compound  system  method  remark  result
a free-standing (-111) film of 8 cation layers cut from monoclinic (P21/c) HfO2  with 4 H2O taken up on each face per 44 Å² cell  r2SCAN+rVV10  not checked against measurements  change from the bulk in the spacing between cation layers 1 and 2 (counted from the surface, mean of both faces) -0.2 %; change from the bulk in the spacing between cation layers 2 and 3 (counted from the surface, mean of both faces) 0.1 %; change from the bulk in the spacing between cation layers 3 and 4 (counted from the surface, mean of both faces) 0.1 %; change from the bulk in the spacing between cation layers 4 and 5 (counted from the surface, mean of both faces) 0.0 %
a free-standing (211) film of 5 cation layers cut from antipolar orthorhombic (Pbca) Hf0.5Zr0.5O2  indexed on a 10.0 × 5.2 × 5.1 Å cell, Hf and Zr in alternate planes, bare  r2SCAN+rVV10  this method missed its lab check  change from the bulk in the spacing between cation layers 1 and 2 (counted from the face with the higher vacuum level) 0.3 %; change from the bulk in the spacing between cation layers 2 and 3 (counted from the face with the higher vacuum level) 0.1 %; change from the bulk in the spacing between cation layers 3 and 4 (counted from the face with the higher vacuum level) 0.1 %; change from the bulk in the spacing between cation layers 4 and 5 (counted from the face with the higher vacuum level) 0.3 %
free-standing (001) slab of tetragonal (P42/nmc) ZrO2 with 2 cation layers  top and bottom surfaces each with 2 H2O added per 26 Å², Miller indices of the 3.6 × 3.6 × 5.2 Å cell  r2SCAN+rVV10  not checked against measurements; the film left that phase as it relaxed, and what it became depends on the search  change from the bulk in the spacing between cation layers 1 and 2 (counted from the surface, mean of both faces) -2.1 %
a free-standing (101) film of 7 cation layers cut from rutile (P42/mnm) GeO2  bare  r2SCAN+rVV10  this method missed its lab check  change from the bulk in the spacing between cation layers 1 and 2 (counted from the surface, mean of both faces) 0.0 %; change from the bulk in the spacing between cation layers 2 and 3 (counted from the surface, mean of both faces) 0.4 %; change from the bulk in the spacing between cation layers 3 and 4 (counted from the surface, mean of both faces) -0.1 %